Computed values

SrAg$_5$ (P6/mmm), biaxially strained by +3% in the (11-20) plane by PBEsol => lowest optical phonon at the zone centre (negative if imaginary) 42.95 cm⁻¹
ScZrRuCo (P4mm) by PET-OMat-S (machine-learned potential) => lowest optical phonon at the zone centre (negative if imaginary) 120.4 cm⁻¹
In$_5$GaP$_5$As (P3m1) by r2SCAN => lowest optical phonon at the zone centre (negative if imaginary) 33.73 cm⁻¹
magnesium telluride (MgTe) (R3m), biaxially strained by +1% in the (0001) plane by PBEsol => lowest optical phonon at the zone centre (negative if imaginary) 34.21 cm⁻¹, mean lattice thermal conductivity at 300 K 8.387 W/(m K), lattice thermal conductivity across the c axis at 300 K 8.518 W/(m K), lattice thermal conductivity along the c axis at 300 K 8.125 W/(m K), mean lattice thermal conductivity at 300 K with a single isotope of each element 8.627 W/(m K)
Na2CaSbH (P4/mmm) by vdW-DF2 => lowest optical phonon at the zone centre (negative if imaginary) 88.14 cm⁻¹
NbW (Fd-3m) by LDA => lowest optical phonon at the zone centre (negative if imaginary) 174.9 cm⁻¹
PoAlGaSe4 (I-4) by PET-MAD-S 1.6 (machine-learned potential) => lowest optical phonon at the zone centre (negative if imaginary) 82.81 cm⁻¹
tin disulfide (SnS$_2$) (Fd-3m), under uniaxial strain of -3.6% in the [001] direction by r2SCAN => lowest optical phonon at the zone centre (negative if imaginary) 60.81 cm⁻¹
W$_3$SiGe$_5$ (C2) by PBEsol => lowest optical phonon at the zone centre (negative if imaginary) 114.1 cm⁻¹
TiRhAg$_2$ (I4/mmm), pressurized to 4.5 GPa by r2SCAN (remark: doubtful) => lowest optical phonon at the zone centre (negative if imaginary) 74.60 cm⁻¹
ZrSn2Se4Te2 (P3m1), +1.5% biaxial strain in the (0001) plane, other dimensions held by r2SCAN+D3(BJ) => lowest optical phonon at the zone centre (negative if imaginary) 15.45 cm⁻¹
PtCd2In (P4/mmm) by MACE-MPA-0 (machine-learned potential) => lowest optical phonon at the zone centre (negative if imaginary) 45.83 cm⁻¹